SnSi4C5 [P3m1] by TPSS (remark: doubtful: it includes the strain energy of another functional's geometry) → formation energy 0.0 eV per atom
Bi2RuFeO6 [C2/m] by MACE-MPA-0 (machine-learned potential) (remark: without LO-TO splitting) → maximum zone-center phonon frequency (no LO-TO splitting) 576 cm^-1
Mg2SnSiN4 [I-4], +2% biaxial strain in the (001) plane by PBE+D3 → theoretical minimum direct band gap 2.536 eV
SiGe [P3m1] by DFT-PBE → formation energy 0.0 eV per atom
Mn3Fe8Co [R32], -0.75% uniaxial strain along [1-100] by DFT-PBEsol → density of states N(E) averaged over approximately EF ± 0.4 eV 1.271 states/eV per atom, strain energy per atom 0.871 meV/atom, applied uniaxial stress (σ > 0 for tension) -3.682 GPa
WSeTe [P-3m1], P-3m1 order with 10% unlike pairs by PBE+D3(BJ) → energy relative to the P63mc ordering 5.172 meV/atom
In2NAs [R3m], +1% biaxial strain in the (11-20) plane, other dimensions held by DFT-PBE → density of states N(E) averaged over approximately EF ± 0.2 eV 0.210 states/eV per atom, strain energy per atom 2.074 meV/atom, mean biaxial stress (tension positive) 1.528 GPa
ZrMoN2 [P3m1] by DFT-PBEsol → theoretical density 8.229 g/cm³, ⟨dNN⟩ 2.207 Å, lattice parameter a 2.949 Å, length of lattice vector c 17.30 Å, average nearest-neighbor distance at the 6-coordinate Zr site 2.281 Å
Co2NiSn2S2 [C2/m] by DFT-PBEsol → volume per atom 15 A^3/atom
GeSi2N4 [Pm] by DFT-PBE → effective mass of electrons 0.40 m0
Ga3AsBi2 [Imm2], on the lattice of Ga3AsSb2 by LAK (remark: doubtful) → density of states N(E) averaged over approximately EF ± 0.2 eV 0.008 states/eV per atom
W2Se3Te, isolated sheet, +3.2% biaxial strain in its plane by DFT-HSE06 → theoretical minimum direct band gap 1.555 eV